{"compound": "(001)-oriented polar orthorhombic Hf₀.₅Zr₀.₅O₂ film (space group Pca2_1) between two short-circuited RhAl(110) electrodes", "system": "8 cation planes thick, ordered alloy, CsCl-type RhAl strained to fit the film, abrupt single-domain model, polarization counted from cubic fluorite, polarized from bottom to top, with one O vacancy in the outermost layer at the top interface, one per 79 Å², neutral cell, planes counted from the interface that the polarization points away from", "method": "r2SCAN+rVV10", "remark": "not checked against measurements", "mean cation Bader charge in cation plane 7 [e]": 2.66, "mean cation Bader charge in cation plane 8 [e]": 2.35}
{"compound": "Pca2_1 Hf₀.₅Zr₀.₅O₂(001) ferroelectric capacitor with Si-terminated CoSi₂(001) electrodes under short-circuit boundary conditions", "system": "16 cation planes thick, ordered alloy, fluorite-type CoSi2 strained to fit the film, abrupt single-domain model, polarization counted from cubic fluorite, planes counted from the interface that the polarization points away from", "method": "r2SCAN+rVV10", "remark": "not checked against measurements; the electrode is strained by up to 5.1%", "mean cation Bader charge in cation plane 7 [e]": 2.67, "mean cation Bader charge in cation plane 8 [e]": 2.67, "mean cation Bader charge in cation plane 9 [e]": 2.67, "mean cation Bader charge in cation plane 10 [e]": 2.67, "mean cation Bader charge in cation plane 11 [e]": 2.67, "mean cation Bader charge in cation plane 12 [e]": 2.67}
{"compound": "ferroelectric Pca2_1 Hf₀.₅Zr₀.₅O₂(001) film sandwiched between Mo(110) electrodes under short-circuit conditions", "system": "10 cation planes thick, ordered alloy, bcc Mo strained to fit the film, abrupt single-domain model, polarization counted from cubic fluorite, planes counted from the interface that the polarization points away from", "method": "r2SCAN+rVV10", "remark": "not checked against measurements", "mean cation Bader charge in cation plane 7 [e]": 2.67, "mean cation Bader charge in cation plane 8 [e]": 2.67, "mean cation Bader charge in cation plane 9 [e]": 2.66, "mean cation Bader charge in cation plane 10 [e]": 2.26}
{"compound": "ferroelectric Pca2_1 Hf₀.₅Zr₀.₅O₂(001) film sandwiched between W(110) electrodes under short-circuit conditions", "system": "8 cation planes thick, ordered alloy, bcc W strained to fit the film, abrupt single-domain model, polarization counted from cubic fluorite, with 1 O added for each outermost cation at its top interface, polarized away from the top interface, planes counted from the interface that the polarization points away from", "method": "r2SCAN+rVV10", "remark": "not checked against measurements", "mean cation Bader charge in cation plane 7 [e]": 2.66, "mean cation Bader charge in cation plane 8 [e]": 2.30}